Simulation summary

* hexagonal La2O3 (space group P-3m1), vanadium (V, which isn't a vacancy) on La's site, charge +1, spin 1/2, about Cs symmetry, nucleus: La with 7 O at 2.32 to 2.73 Å, 3.39 Å from the atom with the most spin: hybrid DFT (HSE06) (remark: hardly checked against measurements for such a metal; the isotropic part lacks core polarization) ¹³⁹La Fermi contact hyperfine coupling 42.6 MHz, b(¹³⁹La) (A∥ = a$_{iso}$ + 2b) 2.16 MHz